DFT results

The (001) surface of Co10Ge3Si7 [P21] was studied in RPBE (remark: on (001), O next to Ge, H to Co), where its barrier to splitting gaseous H2O in RPBE equals 1.15 eV, its transition-state energy for splitting H2O in RPBE equals 1.15 eV and its energy of H2O's fragments side by side in RPBE equals 0.23 eV.

The (010) surface plane of ZrGe (zirconium monogermanide) [Cmcm] was studied in RPBE (remark: on (010), O next to Zr, H to Ge and Zr), where its barrier to splitting gaseous H2O in RPBE equals 0.52 eV, its barrier to splitting adsorbed H2O in RPBE equals 0.90 eV, its transition-state energy for splitting H2O in RPBE equals 0.52 eV and its energy of H2O's fragments side by side in RPBE equals -0.16 eV.